Calculated properties

- CHCHCCHCHC(a) → CHCHCCHCH(a) + C(a) on the rhodium (100) surface: rev-vdW-DF2 (remark: not checked against measurements) reaction energy for separately adsorbed reactants and products -0.66 eV